Simulation summary

optB88-vdW predicts that In2Te5 (I4/m) has a directional harmonic mean hole mass ⟨1/m_h*⟩⁻¹ of 0.291 m_0.
rev-vdW-DF2 gives AlB3N4 (#25) (external pressure of 3 GPa) (remark: doubtful) a directional harmonic mean hole mass ⟨1/m_h*⟩⁻¹ of 1.121 m_0.
rev-vdW-DF2 predicts that SnGeS2 (Pmc21) has a directional harmonic mean hole mass ⟨1/m_h*⟩⁻¹ of 0.782 m_0.
PBE+SOC predicts that a sheet of SnGe3Se4 (-1.6% biaxial strain in its plane) has a directional harmonic mean hole mass ⟨1/m_h*⟩⁻¹ of 0.158 m_0.
PBE gives Ca2BiTaO6 (#87) a directional harmonic mean hole mass ⟨1/m_h*⟩⁻¹ of 0.489 m_0.
PBE predicts that Ba3ZrHf2O9 (#164) has a directional harmonic mean hole mass ⟨1/m_h*⟩⁻¹ of 1.138 m_0.
PBE predicts that In2GaSb3N6 (#8) (remark: doubtful) has a directional harmonic mean hole mass ⟨1/m_h*⟩⁻¹ of 1.013 m_0.
rSCAN gives ordered In0.5Al0.5P0.5As0.5 (#25) (+4.5% [100]/[001] shear strain) a directional harmonic mean hole mass ⟨1/m_h*⟩⁻¹ of 0.240 m_0, a strain energy of 7.805 meV atom⁻¹ and a tangential stress of 2.306 GPa.
WC predicts that CsKAgInCl6 (#129) (remark: doubtful) has a directional harmonic mean hole mass ⟨1/m_h*⟩⁻¹ of 0.651 m_0.
optB88-vdW predicts that WMoSe4 (C2/m) (-1.5% uniaxial strain along [010]) has a directional harmonic mean hole mass ⟨1/m_h*⟩⁻¹ of 0.899 m_0.
PBEsol predicts that Ta3SbO10 (Pm) (+1.6% uniaxial strain along [100]) (remark: doubtful) has a directional harmonic mean hole mass ⟨1/m_h*⟩⁻¹ of 4.834 m_0.
revPBE predicts that ordered ScIn0.5Ga0.5O3 (#146) (-3% strain applied along the [0001] axis) has a directional harmonic mean hole mass ⟨1/m_h*⟩⁻¹ of 1.553 m_0.
PBE gives SnSO5 (#62) (remark: doubtful) a directional harmonic mean hole mass ⟨1/m_h*⟩⁻¹ of 1.286 m_0.
PBE predicts that Sr3MgNb2O9 (#164) (+0.5% strain applied along the [11-20] axis) (remark: doubtful) has a directional harmonic mean hole mass ⟨1/m_h*⟩⁻¹ of 1.283 m_0.
PBE predicts that GeSc2Se2Te2 (I-4m2) (-1% biaxial strain in the (001) plane) has a directional harmonic mean hole mass ⟨1/m_h*⟩⁻¹ of 0.234 m_0.
PBEsol predicts that YAlO3 perovskite (-2% strain applied along the [001] axis) has a directional harmonic mean hole mass ⟨1/m_h*⟩⁻¹ of 1.224 m_0, a strain energy of 3.722 meV atom⁻¹ and a σ_uniaxial (tensile > 0) of -5.710 GPa.
PBEsol gives ordered Sc0.6Ga0.2Al0.2N (#107) ((001) in-plane biaxial strain of +0.75%) (remark: doubtful: the gap is so narrow that the bands may be inverted) a directional harmonic mean hole mass ⟨1/m_h*⟩⁻¹ of 0.309 m_0.
PBE predicts that Ag3Bi2SbS6 (#164) (remark: doubtful: the gap is so narrow that the bands may be inverted) has a directional harmonic mean hole mass ⟨1/m_h*⟩⁻¹ of 0.292 m_0.
LDA gives SnSi2C3 (#186) a directional harmonic mean hole mass ⟨1/m_h*⟩⁻¹ of 0.574 m_0.
PBEsol gives ZnCd5Se5Te (#8) a directional harmonic mean hole mass ⟨1/m_h*⟩⁻¹ of 0.134 m_0.
r²SCAN predicts that vacancy-ordered double perovskite Cs2TeCl6 (Fm-3m) (+2% biaxial strain in the (001) plane, other dimensions held) (remark: doubtful) has a directional harmonic mean hole mass ⟨1/m_h*⟩⁻¹ of 2.707 m_0.
PBEsol+D3(BJ) gives Mg3Cd3SeTe5 (#156) a directional harmonic mean hole mass ⟨1/m_h*⟩⁻¹ of 0.279 m_0.
PBE gives orthorhombic ZnSiN2 (Pna21) (+0.5% uniaxial strain along [100]) a directional harmonic mean hole mass ⟨1/m_h*⟩⁻¹ of 1.175 m_0, a strain energy of 0.178 meV atom⁻¹ and a σ_uniaxial (tensile > 0) of 1.508 GPa.
r²SCAN gives In2O3 (#164) (remark: doubtful) a directional harmonic mean hole mass ⟨1/m_h*⟩⁻¹ of 1.266 m_0.